Calculated properties

elemental silicon [Fd-3m, no. 227], As_Si at the (111) CTB, charge +1 by r2SCAN (VASP) → Bader charge of As at the site nearest the fault plane -1.1 e, d_min(As–Si) at the site closest to the fault plane 2.423 Å, distance of the As atom from its nominal position when occupying the site nearest the fault plane 0.00 Å, net atomic charge of As from Bader analysis, far from the fault -1.1 e, shortest As–Si bond length far from the fault 2.423 Å, off-center displacement of As far from the fault 0.00 Å
sinoite (disilicon dinitride oxide), Cu_Si center, with the pure elements as reservoirs by rev-vdW-DF2 with HSE06 band edges (remark: not checked against measurements) → defect formation energy at mid-gap 6.47 eV, thermodynamically stable charge state at E_F = E_VBM + E_g/2 -2 e
Ca-substituted wurtzite ZnO (25% cation-site substitution), (0001) film at +1% biaxial strain, one quasi-random Zn36Ca12O48 cell by HSE06 on r2SCAN+rVV10 geometries (remark: this method missed its lab check) → computed energy band gap (counting any defect levels) 3.1 eV
bare TiSi2(001) in the C54 phase, reaction MoO2Cl2 → MoO2Cl* + Cl* at a full inhibitor layer of butanal (bound by butanal → C4H7O* + H*; 3.8 per nm²), less one molecule per cell,, 1.57 nm² cell by rev-vdW-DF2//r2SCAN+rVV10 (remark: not checked against measurements; other bonds change too; the inhibitors move aside, over an unknown barrier; the slab has a lower form) → adsorbed-product state energy with respect to the isolated reactants -3.61 eV
gas-phase reaction Zr(NMe2)3(SMe) → Zr(NMe2)3 + SMe by a collision-limit estimate on CCSD(T)//PBE0-D3(BJ) (remark: not checked against measurements) → log10 of an upper bound on the high-pressure rate constant in s⁻¹ at 200 °C -22.7, log10 of an upper bound on the high-pressure rate constant in s⁻¹ at 300 °C -15.5, log10 of an upper bound on the high-pressure rate constant in s⁻¹ at 400 °C -10.4
gas-phase ion-pair formation e⁻ + TMDSO → CH3SiHOSiH(CH3)2⁺ (rearranged) + CH3⁻ + e⁻, parent molecule: 1,1,3,3-tetramethyldisiloxane by PBE0-D3(BJ)//ωB97X-D3(BJ) (remark: not checked against measurements) → thermochemical onset at 0 K 10.02 eV
gaseous RhH(PF3)4, 10 Pa in 100 Pa of N2 by unimolecular rate theory on PBE0-D3(BJ) (remark: the same calculation in ωB97M-V missed its lab check on main-group rates) → upper-limit log10 k_tot (k_tot in s⁻¹), single-step unimolecular dissociation, all channels, 100 °C 1.7, upper-limit log10 k_tot (k_tot in s⁻¹), single-step unimolecular dissociation, all channels, 200 °C 5.5, upper-limit log10 k_tot (k_tot in s⁻¹), single-step unimolecular dissociation, all channels, 300 °C 6.5, upper-limit log10 k_tot (k_tot in s⁻¹), single-step unimolecular dissociation, all channels, 400 °C 6.7, temperature at which the upper bound on the total single-step unimolecular decomposition rate constant reaches 0.01 s⁻¹ 40 °C
In substituting for one Ni atom at a depth of 4.2 Å in Al/Ni-terminated NiAl(110) by BEEF-vdW on rescaled rev-vdW-DF2 geometries (remark: the same calculation in rev-vdW-DF2 missed its lab check on pure metals) → incorporation energy of In in place of Ni (In supplied by gaseous InH3 minus 3/2 H2, removed atom added to the ferromagnetic Ni crystal) 1.31 eV